Calculated properties

[r2SCAN] MoC (P-6m2), Ge migration by the vacancy mechanism, on Mo's site, paired with a vacancy of Mo: net atomic charge of Ge from Bader analysis, lowest-energy state = 1.32 e, magnetic moment of Ge in the lowest-energy state = 0 μ_B, defect relaxation volume in the ground state = 2.1 Å^3, minimum Ge-C distance in the ground state = 1.88 Å
[r2SCAN+rVV10] Mg_2 adsorbed on 4H-SiC(0001) precovered with 1 ML of H (one atop each topmost Si), lowest-lying isomer found, unreacted with the support (remark: this method missed its lab check): energy released per atom when isolated adatoms aggregate into the cluster (positive if exothermic) = 0.09 eV, detachment energy of one atom to an isolated adatom = 0.18 eV, formation energy per metal atom (reference: bulk metal) = 1.63 eV, cluster binding energy per atom with respect to atoms in vacuum (> 0 if bound) = 0.19 eV
[PBEsol] diamond-cubic Ge (Fd-3m, #227), N_Ge-O_i, at the experimental lattice constant, q = +1, point group Cs: mean O–Ge distance over 2 neighbors of the defect O atom in a 64-site cell with one k-point = 1.784 Å, mean N–Ge distance over 2 neighbors of the defect N atom in a 64-site cell with one k-point = 2.043 Å
[RPBE] isolated Ti adatom on Pt(111) under 1.5% biaxial compressive strain (remark: not checked against measurements): hopping diffusion barrier E_hop along the lowest-barrier direction = 0.210 eV
[r2SCAN on HSE06 geometries] ZrSiO4 (I4_1/amd, #141), La_Zr-V_O, charge +2, spin 1/2, about C1 symmetry, nucleus: O with 1 Si at 1.60 Å, 1 Zr at 2.15 Å and 1 La at 2.44 Å, 2.43 Å from the atom with the most spin (remark: the defect's images may have set the spin's place; in a test radical the isotropic part was over 25% off the all-electron value): ¹⁷O hyperfine coupling (Axx + Ayy + Azz)/3 = -10.7 MHz, anisotropic ¹⁷O hyperfine coupling constant b (A∥ = a + 2b) = -18.3 MHz
[r2SCAN+rVV10] hydrogen-passivated Si0.5Ge0.5(100)-2×1 surface with a single H bonded to every dimer atom, etch step (*Ge)(*GeH)(*Si)SiH + H2O2(g) → (*GeH)(*Si)SiH(OH) + *Ge(OH) (H2O2 breaking the Si-Ge back bond), attack on the 2.40 Å bond of Si, initial distances to H, Si, Ge and Ge of 1.49, 2.36, 2.40 and 2.45 Å respectively, 1.22 nm² slab cell (remark: not checked against measurements; one random arrangement of the alloy): reaction energy from separated reactants to product = -3.75 eV
[r2SCAN] diamond cubic Si (Fd-3m), Ge on Si's site next to Se on Si's site, net spin 1 μB at charge +1 and 0 μB at charge 0 (remark: such values missed their lab check): relaxation energy in charge state +1, from the equilibrium geometry of charge state 0 = 0.02 eV, Huang–Rhys factor in charge state +1, starting from the geometry of charge state 0 = 0.47, effective phonon energy at charge +1, +1/0 configuration coordinate = 34 meV, relaxation energy in charge state 0, from the equilibrium geometry of charge state +1 = 0.02 eV, Huang–Rhys factor in charge state 0, starting from the geometry of charge state +1 = 0.46, effective phonon energy at charge 0, +1/0 configuration coordinate = 33 meV
[r2SCAN+rVV10//rev-vdW-DF2] (CH3)3CNH2 adsorbed at Ru(0001) with 1.9 nm⁻² of pre-adsorbed chd, 1.59 nm² cell, chd: 1,3-cyclohexadiene (remark: the same calculation in rev-vdW-DF2 missed its lab check on clean surfaces; the clean surface's cell may differ in width): shift in adsorption energy vs. the clean surface (positive if weaker) = 0.42 eV
[HSE06-D3(BJ)//r2SCAN+rVV10] bare AlN(10-10), etch step *AlCl + HCl(g) → *AlCl-Cl + H (on 1 N), where Cl is shared with Al (HCl splitting its H-Cl bond; once the site has reacted with 1 HCl), 0.93 nm² cell (remark: not checked against measurements; a barrierless path may exist; a higher saddle may lie on the way; other bonds change too; the molecule first splits at other atoms; the product isn't quite the equation's; the saddle covers only a later part of the step; the saddle covers only part of the step): activation energy of the reverse reaction = 0.06 eV
[r2SCAN] wurtzite GaN co-doped with Sr (8.33% of cation sites) and Hf (8.33% of cation sites), zero stress, single Ga40Sr4Hf4N48 SQS, homogeneous polarization switching via the nonpolar h-BN-like phase (remark: the same calculation in r2SCAN+rVV10 missed its lab check; real films switch at far lower fields): intrinsic coercive field from the maximum slope of the switching path, forward = 34.7 MV/cm, homogeneous-switching coercive field from the path's steepest slope, backward = 31.3 MV/cm
[RPBE + harmonic transition-state theory on rescaled r2SCAN geometries and vibrations] Nb (Im-3m, #229), diffusion of interstitial Cl, HCl and H2 partial pressures of 1 bar each, dilute-solution approximation, compound formation neglected (remark: not checked against measurements): common logarithm of the permeability coefficient in atoms per metre per second at 100 °C = -27.6, common logarithm of the permeability coefficient in atoms per metre per second at 400 °C = -7.7, common logarithm of the permeability coefficient in atoms per metre per second at 800 °C = 1.6
[HSE06] V_Si near the HfO2/Si(001) interface, 1.6 Å into the Si from interface 2, the lower (001) face of Si against HfO2, at a site bonded to 4 Si, Fermi level at the VBM of Si, against Si (remark: one site in one model; the defect moves or rebonds away from this site; includes a wider rearrangement of the stack; not converged with the cell's size; not checked against measurements): formation energy of the +2 charge state = 1.13 eV, formation energy of the +1 charge state = 1.47 eV
[r2SCAN] amorphous ternary oxide containing indium and zinc in a mole ratio of 1 to 1, O atom (bonded to 2 In and 2 Zn; 3.03 Å from the defect) at interstitial H (charge +1; as a hydroxyl; nearest metals Zn at 2.3 Å, Zn at 2.3 Å, Zn at 2.6 Å, In at 2.6 Å and In at 2.8 Å) (remark: not checked against measurements; a learned potential made the glass; without the cell's charged background, about 0.2 eV higher per unit of positive charge; with the core hole its sign may differ): O 1s BE shift (initial state only) vs. mean O BE of the defect-free film = 0.37 eV, defect-induced initial-state shift in the O 1s binding energy of the same atom = -0.01 eV
[PW6B95-D3(BJ)//ωB97X-D3(BJ)] gas-phase oxygen atom transfer reaction IrH(PF3)3 + N2O → IrH(O)(PF3)3 + N2 (remark: the same calculation in ωB97M-V missed its lab check on activation energies; strong spin-orbit coupling is left out; a far lower saddle may exist): ΔHTS (T = 298 K, triplet, step 2/2, rel. to separated reactants) = 180.9 kJ/mol
[r2SCAN] β-Ga2O3 (C2/m, #12), Cl_O-Zn_Ga, charge 0, on the O site with 3 Ga at 1.84 to 1.94 Å and the Ga site with 4 O at 1.84 to 1.87 Å, atom: Zn with 3 O at 1.86 to 1.89 Å and 1 Cl at 2.35 Å, part of the defect: ground-state Bader charge of Zn = 1.28 e
[RPBE//r2SCAN+rVV10] initially clean (100) surface of ZrN after 7.2 N per nm² have each been replaced by 3 F, lateral cell area of 0.84 nm² (remark: a rebuilt layer, which a real surface needn't reach): electron work function = 4.89 eV, Δφ vs. the unmodified surface = 2.76 eV
[r2SCAN+rVV10 on rescaled rev-vdW-DF2 geometries] Zr_Ti in γ-TiAl(110) (Al termination, site depth 4.2 Å), indexed on the four-atom unit cell (remark: the same calculation in rev-vdW-DF2 missed its lab check on pure metals; the slab may have a lower magnetic state): reaction energy ΔE for host + Zr(s) → Zr-substituted host + Ti(s) = 0.12 eV
[r2SCAN with semicore states] amorphous ternary oxide containing gallium and zinc in a mole ratio of 1 to 1, Zn atom (bonded to 4 O at 1.93 to 2.03 Å) (the higher in coupling of 2 such), non-defective cell, melt-quench realization 4 (remark: such values missed their lab check; a learned potential made the glass): ⁶⁷Zn C_Q = 17.1 MHz
[r2SCAN-D4/SMD//B3LYP-D4] oxidation of GeH3-H at the Ge-H bond by aqueous H2O2 in the presence of HCl, concerted oxidation pathway, 3 extra explicit waters, 1 mol L⁻¹ pre-associated etchant (remark: this method missed its lab check; B3LYP-D4 and ωB97M-V disagree, so the saddle may be misplaced; ωB97M-V's barriers for Ge and SiGe are far above those from measured etch rates): overall free-energy barrier ΔG‡ (25 °C, largest climb from the reactants or any earlier minimum) = 77.5 kJ/mol, decadic logarithm of the Eyring–Polanyi rate per bond in s⁻¹ at 25 °C with the pre-formed etchant complex at 1 mol dm⁻³ = -0.8
[harmonic transition-state theory on optB88-vdW//rev-vdW-DF2] the reaction CH3CH(CH2)CH3* → CH3C(CH2)CH3* + H* on Al/Cu-terminated θ-CuAl2(101) (remark: the same calculation in rev-vdW-DF2 missed its lab check on barriers): base-10 logarithm of the forward reaction rate constant in s⁻¹ at 200 °C = 2.7, base-10 logarithm of the forward reaction rate constant in s⁻¹ at 300 °C = 4.4, base-10 logarithm of the forward reaction rate constant in s⁻¹ at 400 °C = 5.7, log10 of the reverse reaction rate per site in s⁻¹ at unit coverages and 300 °C = 7.2
[transition-state theory on rev-vdW-DF2 with r2SCAN+rVV10's prefactor] a single Zn adatom on bare monoclinic HfO2(-111) (remark: the same calculation in r2SCAN+rVV10 missed its lab check on barriers; the search for paths was incomplete): site-to-site jump frequency per path along the second-easiest direction at 25 °C = 1.4e+11 s⁻¹, site-to-site jump frequency per path along the second-easiest direction at 100 °C = 4e+11 s⁻¹
[RPBE on r2SCAN geometries] RhAl (Pm-3m, #221), Sb_Rh defect, chemical potentials bounded by the elemental phases or spontaneous vacancy formation, competing compounds not considered (remark: not checked against measurements; may not be converged with the cell's size): heat of solution of bulk antimony at the Rh-rich limit = 4.88 eV, heat of solution of bulk antimony at the Al-rich limit = 3.29 eV
[HSE06 on r2SCAN geometries] amorphous ternary oxide containing indium and zinc in a mole ratio of 1 to 5, O atom (bonded to 4 Zn; 3.04 Å from the defect) at interstitial H (charge -1; as H on metal; nearest metals Zn at 1.7 Å, In at 1.9 Å, Zn at 2.7 Å, Zn at 2.8 Å and Zn at 3.0 Å) (remark: such values missed their lab check; a learned potential made the glass; usually not the lowest form at this charge; includes a lasting rearrangement of the glass): C_Q(¹⁷O) = 2.44 MHz
[HSE06] alpha-quartz SiO2, Tc_Si defect, charge 0, spin 1/2, about C2 symmetry, nucleus: O with 2 Si at 1.62 Å, 3.5 Å from the atom with the most spin, mean of 2 alike (remark: the ground state is unsure): ¹⁷O hyperfine coupling (Axx + Ayy + Azz)/3 = -0.57 MHz, anisotropic ¹⁷O hyperfine coupling constant b (A∥ = a + 2b) = -0.30 MHz, ¹⁷O NQCC = -5.39 MHz, asymmetry parameter η = 0.25, local spin population from Voronoi analysis = 0.000 electrons, atomic p spin population ρp (PAW sphere) = 0.001 electrons
[optB88-vdW//rev-vdW-DF2] reaction AlH3(N(CH3)3)* → AlH2(N(CH3)3)* + H* on Mo(110) precovered with 2.3 acac per nm², 1.75 nm² cell, acac: acetylacetonate (remark: the same calculation in rev-vdW-DF2 missed its lab check on clean surfaces' barriers; it may split as it lands; the layer has a lower arrangement that the search missed): ETS − EIS, with the adsorbed reactant as initial state = 0.08 eV
[LAK on r2SCAN+rVV10 geometries] 2H-MoS2 (P63/mmc) with Re on 3.12% of the Mo sites (5.8×10²⁰ cm⁻³), bulk layered crystal, periodic array of neutral dopants, at the undoped r2SCAN+rVV10 lattice, no spin-orbit coupling (remark: not checked against measurements; the sampled k-points may miss some valleys): EF − E_CBM of the pure host at equal electron concentration with a homogeneous compensating background charge = 0.078 eV
[harmonic transition-state theory on r2SCAN+rVV10//rev-vdW-DF2] reaction Rh(C2H4)(acac)* → Rh(acac)* + C2H4* on Rh(100), acac: acetylacetonate (remark: the same calculation in rev-vdW-DF2 missed its lab check on barriers): base-10 logarithm of the forward reaction rate constant in s⁻¹ at 200 °C = 6.4, base-10 logarithm of the forward reaction rate constant in s⁻¹ at 300 °C = 7.5, base-10 logarithm of the forward reaction rate constant in s⁻¹ at 400 °C = 8.2, log10 of the reverse reaction rate per site in s⁻¹ at unit coverages and 300 °C = 8.3
[RPBE//r2SCAN+rVV10] a rearranged form of bare C54-TiSi2(001), after adsorbing 23.0 F per nm², 1.57 nm² cell (remark: a rebuilt layer, which a real surface needn't reach; r2SCAN+rVV10's magnetism here may be an artefact): electron work function = 5.47 eV, Δφ vs. the unmodified surface = 1.17 eV
[HSE06] baddeleyite (ZrO2), C_O-Ti_Zr, charge -1, spin 1/2, on the O site with 4 Zr at a mean 2.21 Å, about C1 symmetry, nucleus: O with 3 Zr at 2.05 to 2.17 Å, 2.98 Å from the atom with the most spin (remark: this charge is never the stable one): ¹⁷O A-tensor eigenvalue of smallest magnitude = -3.40 MHz, principal component of A(¹⁷O) with the second-largest magnitude = -3.50 MHz, oxygen-17 hyperfine interaction tensor eigenvalue farthest from zero = -13.6 MHz, core-polarization contribution to the ¹⁷O isotropic hyperfine coupling constant = 2.58 MHz
[PBEsol] β-Si3N4(0001) with 6.0 NH2/nm² and 6.0 NH/nm², band of the symmetric N-H stretch of hydrogen-bonded NH2 bonded to Hf and Si (one mode per cell) at the reacting site after the step N-H* + HfI4 → N-HfI3* + HI, lateral cell size 1.5 nm² (remark: not checked against measurements; the product may have lower forms; rough, from few k-points): sum of the two in-plane components of the infrared intensity per cell = 250 km/mol
[r2SCAN] amorphous mixed oxide of indium, gallium and zinc in the atomic proportions 2:1:2, O atom (bonded to 4 In; 3.40 Å from the defect) at an O vacancy holding two H (charge 0; as two H on metals; the missing O was bonded to 1 In, 1 Ga and 1 Zn; nearest metals Ga at 1.7 Å, Zn at 2.1 Å, In at 2.2 Å, Zn at 3.4 Å and Ga at 3.5 Å) (remark: not checked against measurements; a learned potential made the glass; with the core hole its sign may differ): O 1s BE shift (initial state only) vs. mean O BE of the defect-free film = -0.05 eV, defect-induced initial-state shift in the O 1s binding energy of the same atom = 0.10 eV
[LAK on r2SCAN geometries] amorphous ternary oxide containing indium and gallium in a mole ratio of 2 to 1, In atom (bonded to 5 O; 2.54 Å from the defect) at interstitial H (charge -1; as a hydroxyl; nearest metals In at 2.5 Å, In at 2.6 Å, In at 2.7 Å, Ga at 2.8 Å and Ga at 3.1 Å) (remark: such values missed their lab check, which had only other elements; a learned potential made the glass; metals trap two of the electrons, and in HSE06 such forms are almost never as stable as charge +1; includes a lasting rearrangement of the glass): ¹¹⁵In quadrupolar coupling constant C_Q = -253 MHz